First-principles data

Si$_{2}$Te$_{3}$ [P1, No. 1]
functional: r²SCAN
calculated VBM–CBM gap: 0.00 eV
expt.: Si2Te3 (hexagonal, P-31c): band gap = 1.89 eV

CsCl-type InRh [Pm$\bar{3}$m, No. 221]
functional: GW (G0W0@PBE)
calculated VBM–CBM gap: 0.00 eV